First-principles data

* cubic CaCd3O4 (#221): r²SCAN + SOC spin splitting ΔEVB 0.00 meV, spin-splitting coefficient αVB 0.00 eV Å, conduction band spin-splitting energy 0.00 meV, conduction band spin splitting parameter αc 0.00 eV Å
* monoclinic LaAgSe2 (#9): r²SCAN + SOC spin splitting ΔEVB 0.00 meV, spin-splitting coefficient αVB 0.06 eV Å, conduction band spin-splitting energy 0.00 meV, conduction band spin splitting parameter αc 0.10 eV Å
* Ca3Cd3PdO8 (R-3m): r²SCAN + SOC spin splitting ΔEVB 0.00 meV, spin-splitting coefficient αVB 0.00 eV Å, conduction band spin-splitting energy 0.00 meV, conduction band spin splitting parameter αc 0.00 eV Å
* Sn(AsO4)(OH) (P-1): r²SCAN + SOC spin splitting ΔEVB 0.00 meV, spin-splitting coefficient αVB 0.00 eV Å, conduction band spin-splitting energy 0.00 meV, conduction band spin splitting parameter αc 0.00 eV Å
* orthorhombic Ga2Al2As2O9 (#55): r²SCAN + SOC spin splitting ΔEVB 0.00 meV, spin-splitting coefficient αVB 0.00 eV Å, conduction band spin-splitting energy 0.00 meV, conduction band spin splitting parameter αc 0.00 eV Å
* monoclinic C18H14O (#4): r²SCAN + SOC spin splitting ΔEVB 0.00 meV, conduction band spin-splitting energy 0.00 meV
* Sr2SnS4 (P21/c): r²SCAN + SOC spin splitting ΔEVB 0.00 meV, spin-splitting coefficient αVB 0.00 eV Å, conduction band spin-splitting energy 0.00 meV, conduction band spin splitting parameter αc 0.00 eV Å
* monoclinic BaTiGeO5 (#15): r²SCAN + SOC spin splitting ΔEVB 0.00 meV, spin-splitting coefficient αVB 0.00 eV Å, conduction band spin-splitting energy 0.00 meV, conduction band spin splitting parameter αc 0.00 eV Å